Computed values

1. orthorhombic C2HCl5 (Pnma), at a pressure of 1.5 GPa: HSE06+D3 longest C bond length in the first coordination shell 1.541 Å, ΔV/V_0 -14.03 %
2. triclinic Zn2Sn2BiAsSb2 (P1), uniaxial [001] strain of -1.2%: SevenNet-l3i5 (machine-learned potential) volume 31.6 Å³/atom
3. orthorhombic PbGaBO4 (Pnma): PBEsol+D3(BJ) (remark: doubtful: it includes the strain energy of another functional's geometry) formation enthalpy -1.97 eV atom⁻¹
4. rhombohedral In5N3As2 (R3m), lattice parameters set to In5N3P2 values: r²SCAN average nearest-neighbor distance ⟨d_NN⟩ 2.260 Å, average nearest-neighbor distance at the 4-coordinate As site 2.517 Å
5. orthorhombic Co5Ni3Cu2 (Amm2): PBEsol+DMFT highest long-lived on-site d-electron moment in the paramagnetic (PM) phase 1.024 μB, largest instantaneous d-shell moment m_inst 1.647 μB, quasiparticle mass renormalisation 2.417
6. tetragonal IrAuCd2In2 (P4/mmm): LDA electronic density of states near the Fermi level (within about 0.4 eV) 0.463 states/eV per atom
7. TaWMo2Se8 (P-6m2), -1.5% biaxial strain in the (0001) plane: LDA electronic density of states near the Fermi level (within about 0.4 eV) 0.218 states/eV per atom
8. Ba2Sc2S5 (Ima2), on the lattice of Ba2Lu2S5: GGA-PBEsol average nearest-neighbor distance ⟨d_NN⟩ 2.642 Å, first-shell ⟨d⟩ at the Sc site 2.549 Å